First-principles data

gaseous VCl3(NiPr2)
functional: PBE0-D3(BJ)
shortest centre–ligand V–Cl bond length: 2.160 Å
longest center-to-ligand V-Cl distance: 2.176 Å
distance from the central V to the ligand N atom: 1.781 Å
IAO atomic charge at the V center: 1.18 e
Bader partial charge on the V centre: 1.87 e

gaseous VCl3(OEt), name: trichloro(ethoxo)vanadium
functional: ωB97X-D3(BJ)
minimum center–ligand bond length r(V–Cl): 2.137 Å
longest center-to-ligand V–Cl distance: 2.152 Å
distance between V and O: 1.701 Å
smallest ∠(Cl–V–Cl): 107 °
widest Cl–V–Cl angle: 111 °
min ∠Cl-V-O: 105 °